[PET-OMat-S (machine-learned potential)] MgCd3SSe3 in R3m, +1% biaxial strain in the (0001) plane (remark: without LO-TO splitting): highest-frequency Γ mode without LO–TO splitting = 289 cm^-1
[r²SCAN] AlIn₃Sb₃As in Pmm2, No. 25 (remark: without LO-TO splitting): highest-frequency Γ mode without LO–TO splitting = 313 cm^-1